Simulation summary

Formula, System, Functional, Remark, Log10 of an upper bound on the high-pressure rate constant in s⁻¹ (200 °C), Log10 of an upper bound on the high-pressure rate constant in s⁻¹ (300 °C), Log10 of an upper bound on the high-pressure rate constant in s⁻¹ (400 °C)
the gas-phase reaction Cr(CO)5(py) → Cr(CO)5 + pyridine, py: pyridine, a collision-limit estimate on ωB97M(2)//PBE0-D3(BJ), not checked against measurements, 1.7, 4.8, 6.9
gas-phase reaction YCp3 → YCp2 + Cp, -, a collision-limit estimate on ωB97M-V//PBE0-D3(BJ), not checked against measurements, -23.8, -15.9, -10.4
gas-phase reaction Mn(SiH3)(CO)5 → Mn(SiH3)(CO)4 + CO, -, a collision-limit estimate on CCSD(T)//PBE0-D3(BJ), not checked against measurements; a large T1 diagnostic, -3.2, 0.5, 3.1
gas-phase reaction Bi(OSiMe3)3 → Bi(OSiMe3)2 + OSiMe3, -, a collision-limit estimate on ωB97M-V//PBE0-D3(BJ), not checked against measurements, -17.9, -11.2, -6.4
the gas-phase reaction NbOF3 → NbOF2 + F, -, a collision-limit estimate on PBE0-D3(BJ), not checked against measurements, -47.5, -36.1, -28.1
the gas-phase reaction WOF4(py) → WOF4 + pyridine, py: pyridine, a collision-limit estimate on ωB97M-V//PBE0-D3(BJ), not checked against measurements, 5.9, 8.1, 9.6
gas-phase reaction HfH2 → HfH + H, -, a collision-limit estimate on r²SCAN-D4//PBE0-D3(BJ), not checked against measurements; spin-orbit coupling is treated only roughly, -17.5, -11.7, -7.6
the gas-phase reaction SiMe3(SMe) → SiMe3 + SMe, -, a collision-limit estimate on r²SCAN-D4//PBE0-D3(BJ), not checked against measurements, -20.6, -13.7, -9.0